First-principles data

| compound | space group | method | ρλ product along the least favorable axis [×10⁻¹⁶ Ω m²] |
|---|---|---|---|
| TbAu2Si2 | I4/mmm | r²SCAN | 18.0 |
| Y3Pd2Si3 | Cmcm | r²SCAN | 77.2 |